Formula & System & Functional & Remark & Atomic charge of Hf from Bader analysis [e] & Total Bader charge of the ligands [e] & Hf atom outward displacement [angstrom] & Smallest bond length linking the hafnium atom to the surface [angstrom] & Remaining surface coordination of the Hf atom, ligands excluded \\
\hline
chlorine-terminated m-HfO$_2$($\bar{1}$11) with a Cl surface density of 9.2 nm⁻² & top Hf atom (originally bonded to 4 O and 3 Cl) carrying 1 tfac (the surface has 1 Cl fewer; tfac = trifluoroacetylacetonate), 1.31 nm² cell & r2SCAN+rVV10 & includes the strain of a crowded layer & 2.61 & -0.62 & 2.63 & 2.03 & 3 \\
HfF$_4$(100) with a single extra HfF$_4$ formula unit & added Hf atom (originally bonded to 6 F) carrying 1 acac (the surface has 1 F fewer), 1.52 nm² cell & r2SCAN+rVV10 & - & 2.85 & -0.53 & 0.39 & 2.01 & 3 \\
fluorinated monoclinic HfO2(-111), with 18.3 F per nm² & top Hf atom (originally bonded to already come out onto the surface, 6.3 Å from its site, and has 6 F) carrying 1 PMe3, in a rebuilt form of the surface, 1.31 nm² cell & r2SCAN+rVV10 & a state may be metastable; the surface has many rebuilt forms, and lower ones may exist; the surface is metastable, as it has a lower form & 2.77 & 0.26 & -0.14 & 2.07 & 3 \\
HfF4(100) & top Hf atom (originally bonded to 6 F) carrying 2 SCH3 (the surface has 2 F fewer), 1.52 nm² cell & r2SCAN+rVV10 & a state may be metastable & 2.62 & -0.93 & 0.05 & 2.02 & 4 \\